Simulation summary

LaTiF$_6$ (No. 71)
functional: r²SCAN+U
absolute value of the nuclear quadrupole coupling constant of titanium: 54.8 MHz
highest NQR transition frequency for Ti: 11.7 MHz

NbNiSi$_2$ (No. 129)
functional: r²SCAN
absolute value of the nuclear quadrupole coupling constant of nickel: 7.12 MHz
highest NQR transition frequency for Ni: 3.56 MHz

La3In (P63/mmc)
functional: r²SCAN
absolute value of the nuclear quadrupole coupling constant of indium: 27.0 MHz
highest NQR transition frequency for In: 4.51 MHz

Sc$_2$Ni$_2$Cu (No. 127)
functional: r²SCAN
absolute value of the nuclear quadrupole coupling constant of nickel: 22.2 MHz
highest NQR transition frequency for Ni: 11.2 MHz
EFG V$_{zz}$ (Cu): 5.19 ×10²¹ V/m²
asymmetry parameter of the electric field gradient at Cu: 0.00
absolute value of the nuclear quadrupole coupling constant of copper: 27.6 MHz
highest NQR transition frequency for Cu: 13.8 MHz